Calculated properties

- rutile MnF2 (P42/mnm), (001) surface, 6.6 Å film: PBEsol+U (remark: not the ground state) surface energy per unit area 0.80 J/m2
- AlN (aluminum nitride), (101̄0)-oriented surface, thickness t = 8.1 Å: PBE0@PBE E_vac − E_VBM 6.96 eV [experiment: AlN (P63mc): ionisation energy 9.5 eV (air-exposed epitaxial film, unchanged after sputter and anneal, synchrotron ARUPS)]
- 2H-tungsten ditelluride, two-dimensional crystal, number of layers: 3: HSE06 hybrid DFT theoretical lowest direct band-gap energy E_dir 1.509 eV
- Pt₂HgSe₃ (P3̄m1, trigonal), Li_Pt (4-fold site), site fraction 1/12: DFT-LDA density of electronic states g(E) within roughly 0.4 eV on either side of the Fermi level 0.253 states/eV per atom